{"formula": "TlCr5S8", "sg": "C2/m", "case": "neutral S vacancy (site 1 of 4), 28-atom cell", "xc": "PBEsol", "remark": "not the ground state; doubtful: it relaxed to a cell whose proportions differ from the given one's by over 8%", "total spin moment per cell [Bohr magnetons]": 30, "maximum site-projected spin moment [Bohr magnetons]": 2.768}
{"formula": "Te₂Se", "case": "neutral tellurium-site vacancy (6-fold site) in a sheet, 48-atom supercell", "xc": "LDA", "remark": "doubtful: the cells may differ in a second way, such as a distortion that only some of them made, so their differences needn't come from the stated change", "ionisation energy [eV]": 5.8}